Ni2Al3 in P-3m1, iodine trapped by the nickel vacancy, I coordinated by 4 Ni and 5 Al, one Al displaced from its lattice site onto the Ni sublattice by r²SCAN => closest I-Ni contact 2.42 Å, closest I-Al contact 2.82 Å, distance from I to the nearest ideal Al lattice site (vacant) 0.29 Å